First-principles data

Q: What does r²SCAN give for a defect pair of C substituting for Si and an interstitial H atom in β-Si3N4 (global-minimum configuration found for each charge state) (remark: not checked against measurements)?
A: The trace of the relaxation volume tensor for q = +1, EF at the VBM is -2.9 Å^3, the trace of the relaxation volume tensor for q = +1, EF at the CBM is -0.6 Å^3, the rate of change of the formation energy with equibiaxial tensile strain in (001), charge +1, Fermi level at the top of the valence band is -76 meV/%, the strain derivative of the defect formation energy for uniaxial stress along [100] (tensile strain positive), charge state +1, EF at the VBM, minimum over defect orientations is -76 meV/% and the maximum strain derivative of the defect formation energy over orientations, uniaxial tension along [100], charge state +1, Fermi level at the VBM is 77 meV/%.

Task: estimate the HSE06 on r2SCAN geometries result for an O atom (neighbours Ga at 1.84 Å (which has 4 O), Zn at 1.89 Å (3 O), Zn at 2.03 Å (4 O); 3.07 Å from the defect) at interstitial H (charge 0; as H on metal; nearest metals Zn at 1.7 Å, Zn at 1.7 Å, Ga at 3.1 Å, Ga at 3.2 Å and Zn at 3.4 Å) in non-crystalline InGaZnO4 (remark: a learned potential made the glass; the structure isn't a minimum in HSE06; this form is never the stable one in HSE06).
Answer: ¹⁷O a_iso -6.4 MHz, ¹⁷O HFC tensor principal value of least magnitude 8.8 MHz, ¹⁷O hyperfine tensor eigenvalue of second-largest magnitude 9.5 MHz and ¹⁷O HFC tensor principal value of greatest magnitude -37.6 MHz